Relaxed structures from a DFT study of Ni on Si's site at the Si core of the Frank partial of vacancy type in SiC (P63mc)

They can include metastable forms and reference structures, such as a clean host or a free molecule. Learned potentials proposed many of the starting structures, and made any amorphous part.

The defect in the perfect supercell (C384NiSi383, charge -1, net moment 3 μB), relaxed in r2SCAN:
768
Lattice="15.992 -20.1532 0 15.992 20.1532 0 0 0 12.3107" pbc="T T T"
Si 17.767 -17.637 0.002
C 17.769 -15.737 0
Si 15.992 -15.118 0
C 10.661 -13.228 0
C 15.992 -13.226 0
C 21.323 -13.226 0
Si 14.215 -12.597 0
Si 19.546 -12.597 0
C 8.885 -10.702 0
C 14.215 -10.701 0
C 19.546 -10.701 0
Si 10.661 -10.078 0
Si 15.992 -10.079 0
Si 21.323 -10.078 0
C 10.662 -8.19 0
C 15.992 -8.189 0
C 21.323 -8.189 0
Si 7.107 -7.558 0
Si 12.438 -7.558 0
Si 17.769 -7.559 0
Si 23.1 -7.558 0
C 7.111 -5.665 -0.001
C 12.439 -5.664 0
C 17.769 -5.664 0
C 23.099 -5.664 0
Si 5.33 -5.037 0.002
Si 10.661 -5.04 0
Si 15.992 -5.04 0
Si 21.323 -5.04 0
Si 26.656 -5.039 0
C 10.664 -3.151 0
C 15.992 -3.151 0
C 21.322 -3.151 0
C 26.65 -3.151 0
Si 3.55 -2.523 0.009
Si 8.885 -2.521 0
Si 14.215 -2.52 0
Si 19.546 -2.52 0
Si 24.878 -2.52 0
C 3.557 -0.624 0
C 8.886 -0.625 0
C 14.216 -0.626 0
C 19.545 -0.626 0
C 24.875 -0.625 0
Si 0.006 -0.005 0.009
Si 5.326 -0.004 0.001
Si 10.66 -0.002 0
Si 15.992 -0.002 0
Si 21.323 -0.002 0
Si 26.656 -0.003 0.001
C 5.333 1.889 0
C 10.662 1.887 0
C 15.992 1.887 0
C 21.323 1.887 0
C 26.653 1.887 0
Si 7.106 2.517 0
Si 12.438 2.518 0
Si 17.769 2.518 0
Si 23.101 2.518 0
Si 28.433 2.516 0
C 7.109 4.413 0
C 12.439 4.412 0
C 17.769 4.412 0
C 23.099 4.413 0
C 28.43 4.414 0
Si 5.331 5.037 0
Si 10.661 5.036 0
Si 15.992 5.037 0
Si 21.323 5.037 0
Si 26.654 5.036 0
C 10.661 6.925 0
C 15.992 6.924 0
C 21.323 6.925 0
Si 8.884 7.556 0
Si 14.215 7.557 0
Si 19.546 7.557 0
Si 24.877 7.556 0
C 14.215 9.45 0
C 19.546 9.45 0
C 8.884 9.451 0
Si 10.662 10.076 0
Si 15.992 10.077 0
Si 21.323 10.075 -0.001
C 10.661 11.963 0
C 15.992 11.961 0
Si 12.44 12.597 0
Si 17.769 12.6 0.001
C 12.438 14.489 0
C 17.769 14.487 0
Si 15.991 15.125 -0.001
Si 14.224 17.63 -0.001
Si 15.107 -17.637 1.539
C 15.103 -15.737 1.539
Si 13.328 -15.117 1.539
Si 18.658 -15.118 1.539
C 13.326 -13.227 1.539
C 18.658 -13.226 1.539
Si 11.55 -12.597 1.539
Si 16.881 -12.597 1.539
C 11.55 -10.702 1.539
C 16.881 -10.701 1.539
C 22.211 -10.701 1.539
Si 7.995 -10.078 1.539
Si 13.326 -10.078 1.539
Si 18.657 -10.079 1.539
C 7.997 -8.19 1.539
C 13.327 -8.189 1.539
C 18.657 -8.189 1.539
C 23.988 -8.189 1.539
Si 9.772 -7.558 1.539
Si 15.104 -7.559 1.539
Si 20.435 -7.559 1.539
Si 25.766 -7.557 1.539
C 9.775 -5.664 1.539
C 15.104 -5.664 1.539
C 20.434 -5.664 1.539
C 25.764 -5.664 1.539
Si 7.995 -5.04 1.539
Si 13.327 -5.04 1.539
Si 18.658 -5.04 1.539
Si 23.99 -5.04 1.539
C 2.751 -3.179 1.539
C 8 -3.151 1.539
C 13.328 -3.151 1.539
C 18.657 -3.151 1.539
C 23.986 -3.151 1.539
C 29.316 -3.15 1.539
Si 6.217 -2.522 1.539
Si 11.55 -2.521 1.539
Si 16.881 -2.52 1.539
Si 22.212 -2.52 1.539
Si 27.547 -2.521 1.539
C 6.221 -0.625 1.539
C 11.551 -0.626 1.539
C 16.881 -0.626 1.539
C 22.21 -0.626 1.539
C 27.541 -0.625 1.539
C 0.889 -0.539 1.539
Si 2.655 -0.005 1.539
Si 7.994 -0.003 1.539
Si 13.326 -0.002 1.539
Si 18.657 -0.002 1.539
Si 23.989 -0.002 1.539
Si 29.325 -0.006 1.539
C 2.674 1.898 1.539
C 7.997 1.887 1.539
C 13.327 1.887 1.539
C 18.657 1.887 1.539
C 23.988 1.887 1.539
C 29.319 1.888 1.539
Si 4.443 2.52 1.539
Si 9.772 2.517 1.539
Si 15.104 2.518 1.539
Si 20.435 2.518 1.539
Si 25.767 2.517 1.539
C 4.446 4.418 1.539
C 9.774 4.413 1.539
C 15.104 4.412 1.539
C 20.434 4.412 1.539
C 25.765 4.413 1.539
Si 7.996 5.036 1.539
Si 13.327 5.037 1.539
Si 18.658 5.037 1.539
Si 23.989 5.036 1.539
C 7.996 6.926 1.539
C 13.327 6.924 1.539
C 18.657 6.924 1.539
C 23.988 6.925 1.539
Si 6.219 7.556 1.539
Si 11.55 7.557 1.539
Si 16.881 7.557 1.539
Si 22.211 7.557 1.539
C 16.881 9.449 1.539
C 22.212 9.45 1.539
C 11.55 9.45 1.539
Si 7.997 10.075 1.539
Si 13.327 10.077 1.539
Si 18.657 10.077 1.539
C 13.326 11.962 1.539
C 18.658 11.961 1.539
Si 15.105 12.6 1.539
Si 20.436 12.594 1.539
C 15.103 14.487 1.539
C 20.442 14.478 1.539
Si 13.332 15.118 1.539
Si 18.658 15.126 1.539
Ni 16.881 17.629 1.539
C 15.988 -18.255 3.085
Si 17.767 -17.637 3.075
C 17.769 -15.737 3.078
Si 15.992 -15.118 3.078
C 10.661 -13.228 3.078
C 15.992 -13.226 3.078
C 21.323 -13.226 3.078
Si 14.215 -12.597 3.078
Si 19.546 -12.597 3.078
C 8.885 -10.702 3.078
C 14.215 -10.701 3.078
C 19.546 -10.701 3.078
Si 10.661 -10.078 3.078
Si 15.992 -10.079 3.078
Si 21.323 -10.078 3.078
C 10.662 -8.19 3.078
C 15.992 -8.189 3.078
C 21.323 -8.189 3.078
Si 7.107 -7.558 3.078
Si 12.438 -7.558 3.078
Si 17.769 -7.559 3.078
Si 23.1 -7.558 3.078
C 7.111 -5.665 3.079
C 12.439 -5.664 3.078
C 17.769 -5.664 3.078
C 23.099 -5.664 3.078
Si 5.33 -5.037 3.076
Si 10.661 -5.04 3.078
Si 15.992 -5.04 3.078
Si 21.323 -5.04 3.078
Si 26.656 -5.039 3.078
C 5.344 -3.15 3.086
C 10.664 -3.151 3.078
C 15.992 -3.151 3.078
C 21.322 -3.151 3.078
C 26.65 -3.151 3.078
Si 3.55 -2.523 3.069
Si 8.885 -2.521 3.078
Si 14.215 -2.52 3.078
Si 19.546 -2.52 3.078
Si 24.878 -2.52 3.078
C 3.557 -0.624 3.078
C 8.886 -0.625 3.078
C 14.216 -0.626 3.078
C 19.545 -0.626 3.078
C 24.875 -0.625 3.078
C 30.205 -0.624 3.08
Si 0.006 -0.005 3.068
Si 5.326 -0.004 3.077
Si 10.66 -0.002 3.078
Si 15.992 -0.002 3.078
Si 21.323 -0.002 3.078
Si 26.656 -0.003 3.077
C 5.333 1.889 3.078
C 10.662 1.887 3.078
C 15.992 1.887 3.078
C 21.323 1.887 3.078
C 26.653 1.887 3.078
Si 7.106 2.517 3.078
Si 12.438 2.518 3.078
Si 17.769 2.518 3.078
Si 23.101 2.518 3.078
Si 28.433 2.516 3.077
C 7.109 4.413 3.078
C 12.439 4.412 3.078
C 17.769 4.412 3.078
C 23.099 4.413 3.078
C 28.43 4.414 3.078
Si 5.331 5.037 3.078
Si 10.661 5.036 3.078
Si 15.992 5.037 3.078
Si 21.323 5.037 3.078
Si 26.654 5.036 3.078
C 10.662 6.925 3.078
C 15.992 6.924 3.078
C 21.323 6.925 3.078
Si 8.884 7.556 3.078
Si 14.215 7.557 3.078
Si 19.546 7.557 3.078
Si 24.877 7.556 3.078
C 14.215 9.45 3.078
C 19.546 9.45 3.078
C 8.884 9.451 3.078
Si 10.662 10.076 3.078
Si 15.992 10.077 3.078
Si 21.323 10.075 3.078
C 10.661 11.963 3.078
C 15.992 11.961 3.078
C 21.324 11.96 3.079
Si 12.44 12.597 3.078
Si 17.769 12.6 3.077
C 12.438 14.489 3.078
C 17.769 14.487 3.078
Si 15.991 15.125 3.078
C 15.949 16.974 3.15
Si 14.224 17.63 3.079
Si 15.103 -17.633 4.617
C 15.102 -15.735 4.619
Si 13.327 -15.116 4.617
Si 18.657 -15.118 4.616
C 13.326 -13.226 4.617
C 18.658 -13.227 4.617
Si 11.55 -12.597 4.617
Si 16.881 -12.597 4.617
C 11.55 -10.701 4.617
C 16.881 -10.701 4.617
C 22.211 -10.701 4.617
Si 7.996 -10.078 4.617
Si 13.327 -10.078 4.617
Si 18.658 -10.078 4.617
C 7.997 -8.19 4.617
C 13.327 -8.189 4.617
C 18.657 -8.189 4.617
C 23.988 -8.19 4.617
Si 9.772 -7.558 4.617
Si 15.104 -7.559 4.617
Si 20.434 -7.559 4.617
Si 25.766 -7.558 4.617
C 9.775 -5.664 4.617
C 15.104 -5.664 4.617
C 20.434 -5.664 4.616
C 25.764 -5.664 4.617
Si 7.996 -5.039 4.617
Si 13.327 -5.04 4.617
Si 18.658 -5.04 4.617
Si 23.989 -5.04 4.617
C 8.002 -3.151 4.619
C 13.328 -3.151 4.617
C 18.657 -3.151 4.616
C 23.986 -3.151 4.617
C 29.305 -3.151 4.622
C 2.667 -3.15 4.618
Si 6.222 -2.521 4.618
Si 11.55 -2.52 4.617
Si 16.881 -2.52 4.616
Si 22.211 -2.52 4.617
Si 27.54 -2.521 4.619
C 0.888 -0.624 4.618
C 6.222 -0.625 4.617
C 11.551 -0.625 4.617
C 16.881 -0.626 4.617
C 22.21 -0.626 4.617
C 27.539 -0.625 4.617
Si 2.662 -0.007 4.612
Si 7.995 -0.002 4.617
Si 13.326 -0.002 4.617
Si 18.657 -0.002 4.617
Si 23.989 -0.002 4.617
Si 29.322 -0.004 4.614
C 2.665 1.888 4.616
C 7.997 1.887 4.617
C 13.327 1.887 4.617
C 18.657 1.887 4.617
C 23.988 1.887 4.617
C 29.317 1.888 4.618
Si 4.44 2.516 4.615
Si 9.772 2.518 4.617
Si 15.104 2.518 4.617
Si 20.435 2.518 4.617
Si 25.766 2.517 4.616
C 4.443 4.414 4.616
C 9.774 4.413 4.617
C 15.104 4.412 4.617
C 20.434 4.412 4.617
C 25.765 4.413 4.617
Si 7.996 5.036 4.617
Si 13.327 5.037 4.617
Si 18.658 5.037 4.617
Si 23.989 5.036 4.617
C 7.996 6.925 4.617
C 13.327 6.924 4.617
C 18.657 6.924 4.617
C 23.988 6.925 4.617
Si 6.219 7.556 4.617
Si 11.55 7.556 4.617
Si 16.881 7.557 4.617
Si 22.211 7.557 4.617
C 11.549 9.45 4.617
C 16.881 9.449 4.617
C 22.212 9.45 4.617
Si 7.997 10.075 4.617
Si 13.327 10.075 4.616
Si 18.657 10.077 4.616
C 13.325 11.96 4.617
C 18.658 11.962 4.617
Si 15.103 12.594 4.618
Si 20.433 12.597 4.616
C 15.099 14.477 4.622
C 20.435 14.49 4.616
Si 13.329 15.116 4.617
Si 18.654 15.119 4.612
Si 16.875 17.631 4.607
C 15.991 -18.264 6.156
Si 17.768 -17.637 6.154
C 17.769 -15.739 6.155
Si 15.992 -15.116 6.156
C 10.661 -13.227 6.155
C 15.992 -13.226 6.156
C 21.323 -13.227 6.155
Si 14.215 -12.597 6.155
Si 19.546 -12.597 6.155
C 8.885 -10.702 6.156
C 14.215 -10.701 6.155
C 19.546 -10.701 6.155
Si 10.661 -10.078 6.155
Si 15.992 -10.078 6.155
Si 21.323 -10.078 6.155
C 10.662 -8.189 6.156
C 15.992 -8.189 6.155
C 21.322 -8.189 6.155
Si 7.107 -7.557 6.155
Si 12.438 -7.558 6.155
Si 17.769 -7.559 6.155
Si 23.1 -7.558 6.155
C 7.109 -5.663 6.155
C 12.439 -5.664 6.156
C 17.769 -5.663 6.155
C 23.098 -5.664 6.155
Si 5.329 -5.038 6.154
Si 10.662 -5.04 6.156
Si 15.992 -5.04 6.155
Si 21.323 -5.04 6.155
Si 26.654 -5.039 6.156
C 5.333 -3.15 6.156
C 10.665 -3.151 6.156
C 15.993 -3.151 6.155
C 21.321 -3.151 6.155
C 26.647 -3.151 6.157
Si 3.551 -2.521 6.152
Si 8.886 -2.52 6.156
Si 14.216 -2.52 6.155
Si 19.546 -2.52 6.155
Si 24.875 -2.521 6.156
C 3.555 -0.625 6.155
C 8.886 -0.625 6.156
C 14.216 -0.626 6.155
C 19.545 -0.626 6.155
C 24.875 -0.625 6.156
C 30.206 -0.625 6.156
Si 0.002 -0.005 6.152
Si 5.329 -0.003 6.155
Si 10.661 -0.002 6.156
Si 15.992 -0.002 6.155
Si 21.323 -0.002 6.155
Si 26.654 -0.003 6.155
C 5.331 1.888 6.155
C 10.662 1.887 6.156
C 15.992 1.887 6.155
C 21.322 1.887 6.155
C 26.652 1.888 6.156
Si 7.106 2.517 6.155
Si 12.438 2.518 6.155
Si 17.769 2.518 6.155
Si 23.1 2.518 6.155
Si 28.431 2.517 6.155
C 7.108 4.413 6.155
C 12.439 4.412 6.155
C 17.769 4.412 6.155
C 23.099 4.413 6.155
C 28.429 4.414 6.156
Si 5.33 5.035 6.155
Si 10.661 5.036 6.155
Si 15.992 5.037 6.155
Si 21.323 5.037 6.155
Si 26.654 5.036 6.155
C 10.662 6.925 6.156
C 15.992 6.924 6.155
C 21.323 6.925 6.155
Si 8.884 7.556 6.155
Si 14.215 7.557 6.155
Si 19.546 7.557 6.155
Si 24.877 7.557 6.155
C 14.215 9.449 6.155
C 8.884 9.451 6.155
C 19.546 9.45 6.155
Si 10.662 10.075 6.155
Si 15.993 10.075 6.156
Si 21.322 10.076 6.155
C 10.661 11.963 6.156
C 15.993 11.96 6.157
C 21.323 11.964 6.155
Si 12.439 12.596 6.155
Si 17.768 12.598 6.155
C 12.435 14.488 6.156
C 17.769 14.49 6.155
Si 15.99 15.116 6.154
C 15.993 17.003 6.164
Si 14.216 17.63 6.154
Si 15.105 -17.637 7.694
C 15.103 -15.739 7.694
Si 13.327 -15.117 7.694
Si 18.656 -15.118 7.694
C 13.327 -13.227 7.694
C 18.658 -13.227 7.694
Si 11.55 -12.597 7.694
Si 16.881 -12.596 7.694
C 11.55 -10.702 7.694
C 16.881 -10.701 7.694
C 22.211 -10.702 7.694
Si 7.996 -10.077 7.694
Si 13.327 -10.078 7.694
Si 18.658 -10.078 7.694
C 7.997 -8.19 7.694
C 13.327 -8.189 7.694
C 18.657 -8.189 7.694
C 23.987 -8.19 7.694
Si 9.772 -7.558 7.694
Si 15.104 -7.559 7.694
Si 20.435 -7.558 7.694
Si 25.765 -7.558 7.694
C 9.774 -5.663 7.694
C 15.104 -5.664 7.694
C 20.434 -5.663 7.694
C 25.762 -5.664 7.694
Si 7.995 -5.039 7.694
Si 13.327 -5.04 7.694
Si 18.658 -5.04 7.694
Si 23.988 -5.04 7.694
C 7.999 -3.151 7.694
C 13.329 -3.151 7.694
C 18.657 -3.151 7.694
C 23.983 -3.151 7.694
C 29.316 -3.152 7.694
C 2.667 -3.15 7.694
Si 6.218 -2.52 7.694
Si 11.551 -2.52 7.694
Si 16.881 -2.52 7.694
Si 22.21 -2.52 7.694
Si 27.542 -2.521 7.694
C 0.888 -0.624 7.694
C 6.221 -0.625 7.694
C 11.551 -0.625 7.694
C 16.881 -0.626 7.694
C 22.21 -0.625 7.694
C 27.541 -0.625 7.694
Si 2.664 -0.004 7.694
Si 7.995 -0.003 7.694
Si 13.327 -0.002 7.694
Si 18.657 -0.002 7.694
Si 23.988 -0.002 7.694
Si 29.321 -0.004 7.694
C 2.665 1.888 7.694
C 7.997 1.887 7.694
C 13.328 1.887 7.694
C 18.657 1.887 7.694
C 23.987 1.887 7.694
C 29.318 1.888 7.694
Si 4.441 2.516 7.694
Si 9.772 2.518 7.694
Si 15.104 2.518 7.694
Si 20.435 2.518 7.694
Si 25.765 2.517 7.694
C 4.442 4.413 7.694
C 9.773 4.413 7.694
C 15.104 4.412 7.694
C 20.434 4.412 7.694
C 25.764 4.413 7.694
Si 7.995 5.036 7.694
Si 13.327 5.037 7.694
Si 18.658 5.037 7.694
Si 23.988 5.037 7.694
C 7.996 6.925 7.694
C 13.327 6.924 7.694
C 18.658 6.924 7.694
C 23.988 6.925 7.694
Si 6.219 7.556 7.694
Si 11.55 7.557 7.694
Si 16.881 7.556 7.694
Si 22.211 7.557 7.694
C 16.881 9.448 7.694
C 11.55 9.45 7.694
C 22.211 9.451 7.694
Si 7.996 10.075 7.694
Si 13.328 10.076 7.694
Si 18.657 10.077 7.694
C 13.326 11.962 7.694
C 18.657 11.963 7.694
Si 15.105 12.596 7.694
Si 20.433 12.597 7.694
C 15.103 14.488 7.694
C 20.435 14.49 7.694
Si 13.327 15.114 7.694
Si 18.655 15.116 7.694
Si 16.879 17.632 7.694
C 15.991 -18.264 9.232
Si 17.768 -17.637 9.234
C 17.769 -15.739 9.233
Si 15.992 -15.117 9.233
C 10.661 -13.227 9.233
C 15.992 -13.226 9.233
C 21.323 -13.227 9.233
Si 14.215 -12.597 9.233
Si 19.546 -12.597 9.233
C 8.885 -10.702 9.233
C 14.215 -10.701 9.233
C 19.546 -10.701 9.233
Si 10.661 -10.078 9.233
Si 15.992 -10.078 9.233
Si 21.323 -10.078 9.233
C 10.662 -8.189 9.233
C 15.992 -8.189 9.233
C 21.322 -8.189 9.233
Si 7.107 -7.557 9.233
Si 12.438 -7.558 9.233
Si 17.769 -7.559 9.233
Si 23.1 -7.558 9.233
C 7.109 -5.663 9.233
C 12.439 -5.664 9.233
C 17.769 -5.663 9.233
C 23.098 -5.664 9.233
Si 5.329 -5.038 9.234
Si 10.662 -5.04 9.233
Si 15.992 -5.04 9.233
Si 21.323 -5.04 9.233
Si 26.654 -5.039 9.233
C 5.333 -3.15 9.232
C 10.665 -3.151 9.232
C 15.993 -3.151 9.233
C 21.321 -3.151 9.233
C 26.647 -3.151 9.231
Si 3.551 -2.521 9.236
Si 8.886 -2.52 9.232
Si 14.216 -2.52 9.233
Si 19.546 -2.52 9.233
Si 24.875 -2.521 9.232
C 3.555 -0.625 9.233
C 8.886 -0.625 9.233
C 14.216 -0.626 9.233
C 19.545 -0.626 9.233
C 24.875 -0.625 9.233
C 30.206 -0.625 9.233
Si 0.002 -0.005 9.236
Si 5.329 -0.003 9.234
Si 10.661 -0.002 9.233
Si 15.992 -0.002 9.233
Si 21.323 -0.002 9.233
Si 26.654 -0.003 9.233
C 5.331 1.888 9.233
C 10.662 1.887 9.233
C 15.992 1.887 9.233
C 21.322 1.887 9.233
C 26.652 1.888 9.233
Si 7.106 2.517 9.233
Si 12.438 2.518 9.233
Si 17.769 2.518 9.233
Si 23.1 2.518 9.233
Si 28.431 2.517 9.233
C 7.108 4.413 9.233
C 12.439 4.412 9.233
C 17.769 4.412 9.233
C 23.099 4.413 9.233
C 28.429 4.414 9.233
Si 5.33 5.035 9.233
Si 10.661 5.036 9.233
Si 15.992 5.037 9.233
Si 21.323 5.037 9.233
Si 26.654 5.036 9.233
C 10.662 6.925 9.233
C 15.992 6.924 9.233
C 21.323 6.925 9.233
Si 8.884 7.556 9.233
Si 14.215 7.557 9.233
Si 19.546 7.557 9.233
Si 24.877 7.557 9.233
C 14.215 9.449 9.233
C 8.884 9.451 9.233
C 19.546 9.45 9.233
Si 10.662 10.075 9.233
Si 15.993 10.075 9.233
Si 21.322 10.076 9.233
C 10.661 11.963 9.233
C 15.993 11.96 9.232
C 21.323 11.964 9.233
Si 12.439 12.596 9.233
Si 17.768 12.598 9.234
C 12.435 14.488 9.232
C 17.769 14.489 9.233
Si 15.99 15.116 9.235
C 15.993 17.003 9.224
Si 14.216 17.63 9.235
Si 15.103 -17.633 10.771
C 15.102 -15.735 10.77
Si 13.327 -15.116 10.771
Si 18.657 -15.118 10.773
C 13.326 -13.226 10.772
C 18.658 -13.227 10.772
Si 11.55 -12.597 10.772
Si 16.881 -12.597 10.772
C 11.55 -10.701 10.772
C 16.881 -10.701 10.772
C 22.211 -10.701 10.772
Si 7.996 -10.078 10.772
Si 13.327 -10.078 10.772
Si 18.658 -10.078 10.772
C 7.997 -8.19 10.772
C 13.327 -8.189 10.772
C 18.657 -8.189 10.772
C 23.988 -8.19 10.772
Si 9.772 -7.558 10.772
Si 15.104 -7.559 10.772
Si 20.434 -7.559 10.772
Si 25.766 -7.558 10.772
C 9.775 -5.664 10.771
C 15.104 -5.664 10.772
C 20.434 -5.664 10.772
C 25.764 -5.664 10.772
Si 7.996 -5.039 10.772
Si 13.327 -5.04 10.772
Si 18.658 -5.04 10.772
Si 23.989 -5.04 10.772
C 8.002 -3.151 10.769
C 13.328 -3.151 10.772
C 18.657 -3.151 10.772
C 23.986 -3.151 10.772
C 29.305 -3.151 10.766
C 2.667 -3.15 10.771
Si 6.222 -2.521 10.771
Si 11.55 -2.52 10.772
Si 16.881 -2.52 10.772
Si 22.211 -2.52 10.772
Si 27.54 -2.521 10.77
C 0.888 -0.624 10.77
C 6.222 -0.625 10.771
C 11.551 -0.625 10.772
C 16.881 -0.626 10.772
C 22.21 -0.626 10.772
C 27.539 -0.625 10.771
Si 2.662 -0.006 10.776
Si 7.995 -0.002 10.772
Si 13.326 -0.002 10.772
Si 18.657 -0.002 10.772
Si 23.989 -0.002 10.772
Si 29.322 -0.004 10.774
C 2.665 1.888 10.772
C 7.997 1.887 10.772
C 13.327 1.887 10.772
C 18.657 1.887 10.772
C 23.988 1.887 10.772
C 29.317 1.888 10.771
Si 4.44 2.516 10.773
Si 9.772 2.518 10.772
Si 15.104 2.518 10.772
Si 20.435 2.518 10.772
Si 25.766 2.517 10.772
C 4.443 4.414 10.772
C 9.774 4.413 10.772
C 15.104 4.412 10.772
C 20.434 4.412 10.772
C 25.765 4.413 10.772
Si 7.996 5.036 10.772
Si 13.327 5.037 10.772
Si 18.658 5.037 10.772
Si 23.989 5.036 10.772
C 7.996 6.925 10.772
C 13.327 6.924 10.772
C 18.657 6.924 10.772
C 23.988 6.925 10.772
Si 6.219 7.556 10.772
Si 11.55 7.556 10.772
Si 16.881 7.557 10.772
Si 22.211 7.557 10.772
C 11.549 9.45 10.772
C 16.881 9.449 10.772
C 22.212 9.45 10.771
Si 7.997 10.075 10.772
Si 13.327 10.075 10.772
Si 18.657 10.077 10.772
C 13.325 11.96 10.772
C 18.658 11.962 10.772
Si 15.103 12.594 10.77
Si 20.433 12.597 10.773
C 15.099 14.477 10.766
C 20.435 14.49 10.772
Si 13.329 15.116 10.771
Si 18.654 15.119 10.776
Si 16.875 17.631 10.781
C 15.949 16.974 12.239
C 15.988 -18.255 12.304
C 5.344 -3.15 12.303
C 30.205 -0.624 12.309
C 21.324 11.96 12.309
